DFT results

In3GaAl3N7 (R3m), neutral In interstitial, 42-atom cell
functional: DFT-r2SCAN
remark: doubtful
total spin magnetic moment of the cell: 0.250 Bohr magnetons
largest local spin magnetic moment μ$_{spin}$: 0.025 Bohr magnetons

MoSSe (P3m1, No. 156), selenium-site bismuth (Bi$_{\mathrm{Se}}$) (site 3 of 3), 1 in 12
functional: MS0
remark: doubtful: the moment doesn't fit the electron count, so bands are partly filled on this k-mesh
total spin magnetic moment of the cell: 0.875 Bohr magnetons
largest local spin magnetic moment μ$_{spin}$: 0.134 Bohr magnetons

VCdI$_4$, neutral cadmium-site vacancy (v$_{\mathrm{Cd}}$) in a sheet, 36-atom cell
functional: r2SCAN+D3(BJ)-ATM
total spin magnetic moment of the cell: 16 Bohr magnetons
largest local spin magnetic moment μ$_{spin}$: 2.751 Bohr magnetons

MgZnSSe (Pm, No. 6), selenium-site chlorine (Cl$_{\mathrm{Se}}$) (site 4 of 4), 1 in 8
functional: HLE16
total spin magnetic moment of the cell: 1.001 Bohr magnetons
largest local spin magnetic moment μ$_{spin}$: 0.222 Bohr magnetons

InGa$_2$Al$_4$N$_7$ (R3m, No. 160), neutral aluminum-site vacancy (V$_{\mathrm{Al}}$) (site 3 of 4), 42-atom cell
functional: DFT-PBEsol
remark: doubtful: the moment doesn't fit the electron count, so bands are partly filled on this k-mesh
total spin magnetic moment of the cell: 2.75 Bohr magnetons
largest local spin magnetic moment μ$_{spin}$: 0.484 Bohr magnetons

CsAlTe$_2$ (I4/mcm, No. 140), aluminum-site germanium (Ge$_{\mathrm{Al}}$), 1 in 8
functional: DFT-r2SCAN
total spin magnetic moment of the cell: 0.997 Bohr magnetons
largest local spin magnetic moment μ$_{spin}$: 0.117 Bohr magnetons

AlSb (F-43m), Hf substituting for Al, 1 in 27
functional: r2SCAN+D3(BJ)
total spin magnetic moment of the cell: 1 Bohr magnetons
largest local spin magnetic moment μ$_{spin}$: 0.463 Bohr magnetons

Cs$_2$MgFeC$_6$N$_6$ (Fm-3m, No. 225), carbon-site boron (B$_{\mathrm{C}}$), 1 in 12
functional: MS-B86bl
total spin magnetic moment of the cell: 1 Bohr magnetons
largest local spin magnetic moment μ$_{spin}$: 0.877 Bohr magnetons